{"formula": "hexagonal GaN", "case": "boron–manganese complex (B_{Ga}–Mn_{Ga}), charge +2, spin 1, about Cs symmetry, nucleus: B with 3 N at 1.53 Å, part of the defect, 3.64 Å from the atom with the most spin", "xc": "r2SCAN on HSE06 geometries", "e²qQ/h for ¹¹B [MHz]": 3.58, "N↑ − N↓ in the atom's Voronoi cell [electrons]": 0.002}